Calculated properties

crystal, symmetry, method, remark, energy of mixing from BaZnOSe and BaCdOSe in the Pm structure [meV/atom]
ordered BaZn0.25Cd0.75OSe, #6, DFT (PBE), doubtful: the cell and its end members may not have kept one structure, 2.664
Ba2ZnCdO2Se2, Pm, DFT (PBE), doubtful: the cell and its end members may not have kept one structure, 9.782